r²SCAN+rVV10 run on CrMg5As4 (P-3m1) finished: maximum local magnetic moment = 3.46 Bohr magnetons, saturation magnetic polarisation Js = 0.02 T, magnitude of the spin polarization at the Fermi level = 27 %, energy change from FM to the most stable non-FM ordering = -168 meV per magnetic atom
r²SCAN+U run on Mo4AlLiO8 (Pmc21) finished: atomic volume = 11.6 Å^3/atom
r²SCAN+rVV10 run on LiSrCuSnSe4 (I-4) finished: shear modulus G = 17 GPa, tensile modulus = 45 GPa
r2SCAN run on cryolite-type sodium hexafluoroferrate(III) (remark: the magnetic order is undecided) finished: maximum local magnetic moment = 4.03 Bohr magnetons, saturation magnetic polarisation Js = 0.00 T, energy change from FM to the most stable non-FM ordering = 0.0 meV per magnetic atom
r²SCAN+rVV10 run on ZrMgSe3 (Imma) finished: mass density = 4.61 g/cm³, ΔE vs. competing phases = 44 meV per atom, atomisation energy per atom = 4.67 eV/atom
an optimally tuned hybrid with spin-orbit coupling run on alpha-SnSe (Pnma) finished: theoretical energy gap = 0.87 eV [expt.: band gap = 0.88 eV (B29)]
r2SCAN run on ReNaSiO6 (P-1) finished: mass density = 4.02 g/cm³, ΔE vs. competing phases = 36 meV per atom, atomisation energy per atom = 5.66 eV/atom
r²SCAN+rVV10 run on ScSrO2 (P21/m) finished: theoretical energy gap = 0.00 eV
r²SCAN+rVV10 run on Fe2SeS2 (C2/c) finished: E_f = -0.42 eV/atom
r2SCAN run on Ba3CS (P4/nmm) (remark: the magnetic order is undecided) finished: magnetization M = 0.01 Bohr magnetons per atom
r2SCAN run on Ag2CuSO3F4 (P1), (1-10) surface finished: specific surface energy = 0.31 J/m2
r²SCAN+rVV10 run on CaPb2SnTe2Se2 (P4/mmm) finished: atomic volume = 30.5 Å^3/atom
r²SCAN+U run on RuFeCaO4 (P21/c) finished: E_f = -1.96 eV/atom
r2SCAN run on Mn2Fe5 (P-1), (11-1) surface finished: specific surface energy = 2.23 J/m2
r²SCAN+rVV10 run on Ag5S3 (Cmcm) finished: magnetization M = 0.00 Bohr magnetons per atom
r²SCAN+U+rVV10 run on CrRuSbO7 (Pc) finished: mass density = 6.05 g/cm³, ΔE vs. competing phases = 64 meV per atom, density of states at the Fermi level = 0.31 per eV per atom
r²SCAN+U run on TaScFeO5 (Cmc21) finished: maximum local magnetic moment = 3.40 Bohr magnetons, energy change from FM to the most stable non-FM ordering = -20 meV per magnetic atom
a test of r²SCAN+U's magnetic order (no splitting calculated) run on CrGe2O6 (P42/mnm) finished: mean AM spin splitting at the HSE06 level = 0.000 eV
r²SCAN+DMFT at 600 K with a fixed double counting, paramagnetic run on Fe2MnV4 (P4/mmm), double counting: fixed, bands: r2scan, kelvin: 600 finished: PM-state E_gap (DMFT) = 0.0 eV, maximum persistent local magnetic moment along one axis in the paramagnetic state (DMFT) = 0.89 Bohr magnetons, largest single-axis instantaneous local moment from dynamical mean-field theory = 1.90 Bohr magnetons
r2SCAN run on TiFeCoSn (F-43m) finished: magnetization M = 0.00 Bohr magnetons per atom
r²SCAN+U run on MoCu2O5 (I41/a) finished: E_f = -1.31 eV/atom
r2SCAN run on calcium nitride (Pnma) finished: mass density = 3.06 g/cm³, ΔE vs. competing phases = 118 meV per atom, atomisation energy per atom = 4.00 eV/atom [expt.: Ca3N2 (Ia-3): density = 2.62 g/cm³]
HSE06 run on Te2S4 (C2/m) finished: theoretical Eg^dir = 2.20 eV
r2SCAN run on A15 Nb3Si (Pm-3n) finished: incompressibility = 185 GPa